DFT results

formula; system; theory; d(Si–O) of the new bond in the product [angstrom]
Si(110) capped by a monolayer of H, one on each topmost Si; etch step OH(g) → OH (on the site's own Si and its neighbour Si), with the surface's Si-Si parted (the first reaction of OH• near the Si-Si back bond of (*Si)(*SiH)2Si(OH)), 1.25 nm² cell; r²SCAN+rVV10; 1.86